Computed values

| Crystal | Symmetry | Case | Method | Remark | Result |
|---|---|---|---|---|---|
| Fe2PtGa3 | P4/mmm | - | WC | - | electronic density of states near the Fermi level (within about 0.2 eV) 0.800 states/eV per atom; largest local magnetic moment (spin contribution) 0.000 Bohr magnetons |
| VMoPt8 | P4/m | - | HSE06 hybrid DFT | - | electronic density of states near the Fermi level (within about 0.2 eV) 0.704 states/eV per atom; isotropic shear modulus μ (Hill approximation) 103.4 GPa; Hill-averaged Young's modulus 276.7 GPa; stiffness matrix element C11 408.4 GPa; stiffness matrix element C12 198.0 GPa; stiffness matrix element C13 239.9 GPa |
| Fe4PtPdNi2 | Cmmm | at 10 GPa | r2SCAN meta-GGA | - | electronic density of states near the Fermi level (within about 0.2 eV) 0.574 states/eV per atom; spin polarization near the Fermi level -52.91 %; isotropic shear modulus μ (Hill approximation) 88.40 GPa; Hill-averaged Young's modulus 236.1 GPa; largest local magnetic moment (spin contribution) 3.050 Bohr magnetons; Poisson's ratio from the Hill-averaged bulk and shear moduli 0.335 |
| LaCoPtSi2 | P4/nmm | at the lattice parameters of LaIrPtSi2 | HSE06 hybrid DFT | - | electronic density of states near the Fermi level (within about 0.2 eV) 0.392 states/eV per atom; spin polarization near the Fermi level -1.85 %; largest local magnetic moment (spin contribution) 1.086 Bohr magnetons |
| La2PdAs2 | P6_3/mmc | P = 0.5 GPa | AM05 | - | electronic density of states near the Fermi level (within about 0.2 eV) 0.229 states/eV per atom |
| V8Zn | I4/mmm | - | r2SCAN meta-GGA | doubtful: the average over energy may be far from the value at the Fermi level itself, and can even change the other way | electronic density of states near the Fermi level (within about 0.2 eV) 1.178 states/eV per atom |
| IrRh6In | P4/mmm | +3% uniaxial deformation along [001], cell otherwise fixed | DFT (PBEsol) | - | electronic density of states near the Fermi level (within about 0.2 eV) 0.934 states/eV per atom; total energy per atom referenced to zero strain 13.67 meV per atom; σ_uniaxial (tensile > 0) 10.17 GPa |
| calcium nickel nitride | P4/mmm | - | r2SCAN meta-GGA | - | electronic density of states near the Fermi level (within about 0.2 eV) 0.480 states/eV per atom; average band velocity magnitude at E_F 4.773 10⁵ m/s; isotropic shear modulus μ (Hill approximation) 58.96 GPa; Hill-averaged Young's modulus 149.9 GPa; stiffness matrix element C11 152.3 GPa; stiffness matrix element C12 61.89 GPa |
| W5Mo4 | I4/mmm | - | DFT (PBEsol) | - | electronic density of states near the Fermi level (within about 0.2 eV) 0.515 states/eV per atom |
| LuPd4 | I4/m | - | DFT (PBEsol) | - | electronic density of states near the Fermi level (within about 0.2 eV) 0.426 states/eV per atom; isotropic shear modulus μ (Hill approximation) 53.03 GPa; Hill-averaged Young's modulus 143.3 GPa; stiffness matrix element C11 231.6 GPa; stiffness matrix element C12 118.0 GPa; stiffness matrix element C13 134.8 GPa |
| Nb2MoS2Se4 | P3m1 | +2.4% uniaxial deformation along [11-20], cell otherwise fixed | MS-PBEl | - | electronic density of states near the Fermi level (within about 0.2 eV) 0.575 states/eV per atom |
| ordered AuCd0.5Zn0.5 | I4/mmm | - | DFT (PBEsol) | - | electronic density of states near the Fermi level (within about 0.2 eV) 0.246 states/eV per atom; average band velocity magnitude at E_F 14.44 10⁵ m/s; total-energy difference E − E_P4/mmm 46.91 meV per atom |
| Ga4Bi2SeS | I-4m2 | - | DFT (PBEsol) | - | electronic density of states near the Fermi level (within about 0.2 eV) 0.315 states/eV per atom |
| Pt2PdNi3 | P2/m | on the lattice of Co2PdNi3 | OFR2 | - | electronic density of states near the Fermi level (within about 0.2 eV) 1.352 states/eV per atom; spin polarization near the Fermi level -40.53 %; largest local magnetic moment (spin contribution) 0.627 Bohr magnetons |
| Rh8Ge | I4/mmm | - | DFT (PBEsol) | - | electronic density of states near the Fermi level (within about 0.2 eV) 1.464 states/eV per atom |
| Hf2VW3 | P4/mmm | - | r2SCAN meta-GGA | - | electronic density of states near the Fermi level (within about 0.2 eV) 1.251 states/eV per atom |